* c-HfO2 (111) slab in vacuum (Fm-3m, 5 cation layers), at +3% biaxial strain, bare, held to its symmetry: r2SCAN+rVV10 (remark: this method missed its lab check; keeps its phase only while its symmetry is held) change from the bulk in the spacing between cation layers 1 and 2 (counted from the surface, mean of both faces) -1.6 %, change from the bulk in the spacing between cation layers 2 and 3 (counted from the surface, mean of both faces) 0.3 %
* free-standing (011) slab of monoclinic (P21/c) ZrO2 with 8 cation layers, 1 NH3 adsorbed on each surface per 38 Å² cell: r2SCAN+rVV10 (remark: not checked against measurements) change from the bulk in the spacing between cation layers 1 and 2 (counted from the surface, mean of both faces) -8.1 %, change from the bulk in the spacing between cation layers 2 and 3 (counted from the surface, mean of both faces) 2.8 %, change from the bulk in the spacing between cation layers 3 and 4 (counted from the surface, mean of both faces) -1.2 %, change from the bulk in the spacing between cation layers 4 and 5 (counted from the surface, mean of both faces) 0.8 %